Calculated properties

formula	space group	system	method	remark	result
m-ZrO₂(1̄11) surface, modified from bare by replacing O with 2 F (3.0 nm⁻²)	-	recoil ejection of Zr from the surface, kick along the outward normal to the Zr atom, which has 4 Zr-O and 3 Zr-F bonds to the surface and lies 1.76 Å below the highest atom, 1.33 nm² cell at 0 K, one trajectory after a recoil of 20.15 eV, the departing fragment being the kicked atoms with any ligands that hung on them, less any that have broken away	r2SCAN molecular dynamics	-	rise of the departing fragment (at 118.5 fs) 3.52 Å; rise of the departing fragment (at 158.9 fs) 4.02 Å; rise of the departing fragment (at 193.16 fs) 4.52 Å
theta-Al₂O₃	-	interstitial Si atom (Siᵢ), in the most stable geometry along its diffusion pathway	DFT-PBEsol	not checked against measurements	lowest principal value of the elastic dipole (positive if it expands the crystal) (charge 0) 7.0 eV; middle principal value of the elastic dipole (positive if it expands the crystal) (charge 0) 22.4 eV; highest principal value of the elastic dipole (positive if it expands the crystal) (charge 0) 42.9 eV
Ge(111), with one H on each top Ge atom	-	etch step F2(g) → F (on a further Ge) + F (on the site's neighbour Ge and the site's own Ge), with the surface's Ge-Ge (the named bond) parted (the first reaction of F2 near the Ge-Ge back bond of (*Ge)2GeF2; once the site has reacted with 1 HF), 1.25 nm² cell	r2SCAN+rVV10	this method missed its lab check on barriers; another bond may react more easily; no saddle was found	activation barrier (from the start of the path) 0.00 eV
clean NiSi(010) surface (indexed in Pnma with b as the shortest axis)	-	O atom (bonded to H and C, and to Si of the surface) of intact adsorbed tBuOH, adsorption density 0.89 nm⁻²	RPBE ΔSCF on r2SCAN+rVV10 geometries	its lab check passed, but had no case like this; the thin slab distorts; the surface is metastable, as it has a lower form	core-level O 1s binding energy (from the Fermi level, calibrated to one measured line) 533.62 eV
N_O-F complex near the a-HfO₂/a-In₂O₃ interface	-	z = 0.6 Å into amorphous In₂O₃, with z = 0 at interface 1	hybrid DFT (HSE06)	one site in one model; includes a wider rearrangement of the stack; an unsure charge correction; the defect moves or rebonds away from this site; its depth differs with its charge; not checked against measurements	binding energy (positive if bound) relative to interstitial F 5.8 Å into the amorphous In2O3 (Fermi level at the VBM of amorphous In2O3) 0.89 eV; binding energy (positive if bound) relative to interstitial F 5.8 Å into the amorphous In2O3 (Fermi level at mid-gap of amorphous In2O3) 0.89 eV; binding energy (positive if bound) relative to interstitial F 5.8 Å into the amorphous In2O3 (Fermi level at the CBM of amorphous In2O3) 0.89 eV
lone Cu adatom on an Zr-doped Cu(100) surface (1/4 of top-layer sites substituted)	-	-	transition-state theory on PBEsol with r2SCAN+rVV10's prefactor	not checked against measurements; the adatom is metastable, as it's lower once it enters or rearranges the surface; the adatom is partly embedded, or the surface buckles under it; the added element's arrangement is assumed; the prefactor is assumed, and may be tenfold off	rate per path of exchange with a surface atom (25 °C) 1.1e+08 s⁻¹; rate per path of exchange with a surface atom (100 °C) 1e+09 s⁻¹; rate per path of exchange with a surface atom (250 °C) 1.3e+10 s⁻¹; rate per path of exchange with a surface atom (400 °C) 5.2e+10 s⁻¹
Ta₂C	P3̄m1	vacancy-mediated Ti diffusion, substitutional on the Ta site, paired with V_Ta	optB86b-vdW on r2SCAN geometries	not checked against measurements; activation energies built on it missed their lab check	migration barrier (within the (001) plane) 3.21 eV; upper bound on the migration barrier (in all three dimensions) 5.77 eV; top of the highest hop in which the guest moves (above the lowest guest-vacancy pair) 2.52 eV
silylated SiO₂ (α-cristobalite, (101) face) with 2.4 –OSi(CH₃)₃ and 2.4 residual OH per nm²	-	C atom (in CH2O; bonded to 2 H and O, and to C of the surface) of reacted HCHO (turned into C2H5O (with CH3 from the slab, on Si)), adsorption density 0.61 nm⁻²	r2SCAN on r2SCAN+rVV10 geometries	one of several forms of this termination; other products may be lower	Bader charge of C (ground state) 0.48 e; Bader charge of C (with the core hole, counting its charge) -0.55 e; adsorbate's gain of Bader electrons with the core hole (which overstates the charge transfer) 0.68
non-crystalline In₂O₃	-	O atom (of a hydroxyl; neighbours In at 2.11 Å (which has 6 O), In at 2.24 Å (6 O), In at 2.40 Å (5 O); H at 1.022 Å; 1.02 Å from the defect) at interstitial H (charge -1; as a hydroxyl; nearest metals In at 2.4 Å, In at 2.5 Å, In at 2.7 Å, In at 2.9 Å and In at 2.9 Å)	HSE06 on r2SCAN geometries	such values missed their lab check; a learned potential made the glass; it may ionize in a larger cell; metals trap two of the electrons, and in HSE06 such forms are almost never as stable as charge +1; includes a lasting rearrangement of the glass	quadrupole coupling C_Q of ¹⁷O -4.09 MHz; field-gradient asymmetry η 0.88
interstitial hydrogen in amorphous indium zinc oxide (In:Zn = 2:1)	-	168-atom supercell, sample 5	HISS + transition-state theory with r2SCAN prefactors	a learned potential made the glass; the activation energy is too high, to judge by measurements	log10 of the diffusivity's Arrhenius prefactor in cm²/s (charge +1, 100 to 400 °C) -0.8
SiH₂Cl₂* dissociation to SiH₂Cl* + Cl* on the Ru/Si termination of CsCl-type RuSi(110), Cl-precovered at 7.2 nm⁻²	-	slab area 0.97 × 10⁻¹⁴ cm² per cell	harmonic transition-state theory on optB88-vdW//rev-vdW-DF2	the same calculation in rev-vdW-DF2 missed its lab check on clean surfaces' barriers; the layer rearranges into a higher form than its reference, and a lower one may exist; the saddle has no imaginary mode on a rigid slab; the surface itself rearranges; the saddle is mainly another motion than the bond's breaking	log10 of the forward rate constant in s⁻¹ (200 °C) 6.0; log10 of the forward rate constant in s⁻¹ (300 °C) 7.2; log10 of the forward rate constant in s⁻¹ (400 °C) 8.1
adsorbed Cl atom on the Si-terminated Mo₃Si(110) surface precovered with 17.7 Mo atoms/nm²	-	slab area 1.35 × 10⁻¹⁴ cm² per cell	RPBE//rev-vdW-DF2	the same calculation in rev-vdW-DF2 missed its lab check on clean surfaces	adsorption energy (negative if bound) -4.74 eV; change in adsorption energy from the clean surface (positive if weaker) -1.87 eV